Computed values

Crystal; Symmetry; Method; Vibrational free energy (50 K) [meV/atom]; Vibrational free energy (100 K) [meV/atom]; Vibrational free energy (200 K) [meV/atom]; Vibrational free energy (298 K) [meV/atom]; Vibrational free energy (600 K) [meV/atom]; Vibrational free energy (1000 K) [meV/atom]
Cr₂Ti; Fd3̄m, no. 227; DFT-r2SCAN; 46; 45; 35; 16; -84; -275
neptunium triiodide (NpI₃); Cmcm, no. 63; r²SCAN+rVV10; 13; 4; -31; -77; -264; -573
Al2(SeO4)3; R-3; DFT-r2SCAN; 84; 82; 75; 61; -15; -169
In₄MnZnS₈; Cm, no. 8; r²SCAN+rVV10; 36; 32; 13; -15; -145; -375